DFT results

| crystal | space group | system | theory | remark | change in work of separation per Ru solute atom vs. the undoped crystal, without surface relaxation [eV] | critical stress σc for rigid cleavage, estimated at the r²SCAN peak-stress opening [GPa] | peak traction change Δσ_max/σ_max,0 relative to the pure crystal (estimated at the r²SCAN peak opening) [%] |
|---|---|---|---|---|---|---|---|
| copper | Fm-3m | (111) cleavage through a layer of substitutional Ru on Cu sites, 18.09 Ru atoms/nm² (1 per primitive in-plane cell), charge-neutral supercell, cleaved between atomic layers 2.06 Å apart | RPBE on rescaled r2SCAN geometries | not checked against measurements; may be of another magnetic state | 0.26 | 23.6 | 36.3 |